surface reaction *HF → *F + *H on the Ru(0001) surface already carrying 11.8 fluorine atoms per nm², slab area 1.02 × 10⁻¹⁴ cm² per cell
functional: harmonic transition-state theory on optB88-vdW//rev-vdW-DF2
remark: the same calculation in rev-vdW-DF2 missed its lab check on clean surfaces' barriers; an adsorbed state may be short-lived
log10 k_f(200 °C) in s⁻¹: -4.3
log10 k_f(300 °C) in s⁻¹: -1.2
log10 k_f(400 °C) in s⁻¹: 1.0

loss of one H atom from adsorbed CH3 to the Al/Ru-terminated RuAl(110) surface, leaving CH2* and H*
functional: harmonic transition-state theory on RPBE//rev-vdW-DF2
log10 k_f(200 °C) in s⁻¹: 10.6
log10 k_f(300 °C) in s⁻¹: 11.1
log10 k_f(400 °C) in s⁻¹: 11.4
log10 k_b (s⁻¹ per site, unit coverages) at 300 °C: 8.1

reaction Mo(PhEt)2* → Mo(cyclo[C(CHCH3)CHCHCHCHCH])(PhEt)* + H* on Mo(110) precovered with 9.1 CO per nm², 1.75 nm² cell, PhEt: ethylbenzene
functional: harmonic transition-state theory on RPBE//rev-vdW-DF2
remark: includes a transfer of charge that depends on the cell, and is probably overstated; may be too fast, as any rise to the separated fragments isn't counted
log10 k_f(200 °C) in s⁻¹: -22.8
log10 k_f(300 °C) in s⁻¹: -16.8
log10 k_f(400 °C) in s⁻¹: -12.6

SiH3CH3(ad) → SiH2CH3(ad) + H(ad) on Ni/Si-terminated NiSi(111) precovered with 6.9 × 10¹⁴ Cl atoms/cm², slab area 1.16 × 10⁻¹⁴ cm² per cell
functional: harmonic transition-state theory on optB88-vdW//rev-vdW-DF2
remark: the same calculation in rev-vdW-DF2 missed its lab check on clean surfaces' barriers; the saddle has no imaginary mode on a rigid slab; the surface itself rearranges
log10 k_f(200 °C) in s⁻¹: 6.0
log10 k_f(300 °C) in s⁻¹: 7.0
log10 k_f(400 °C) in s⁻¹: 7.7

the reaction cyclo[CH2CH2CH2CH2CH]* → cyclo[CH2CH2CH2CHCH]* + H* on Rh(100)
functional: harmonic transition-state theory on RPBE//rev-vdW-DF2
log10 k_f(200 °C) in s⁻¹: 10.3
log10 k_f(300 °C) in s⁻¹: 10.7
log10 k_f(400 °C) in s⁻¹: 11.0
log10 k_b (s⁻¹ per site, unit coverages) at 300 °C: 7.4

reaction Ir(EtCp)(CO)2* + O* → Ir(CO)2* + cyclo[C(CH2CH3)(O)CHCHCHCH]* on Ir(111) precovered with 7.4 O per nm², slab area 1.61 × 10⁻¹⁴ cm² per cell
functional: harmonic transition-state theory on rev-vdW-DF2
remark: this method missed its lab check on clean surfaces' barriers; the barrier may be too low, as DFT didn't follow the whole path; DFT didn't follow the whole path; may be too fast, as any rise to the separated fragments isn't counted
log10 k_fwd (s⁻¹ per site, unit coverages) at 200 °C: -3.3
log10 k_fwd (s⁻¹ per site, unit coverages) at 300 °C: -0.4
log10 k_fwd (s⁻¹ per site, unit coverages) at 400 °C: 1.7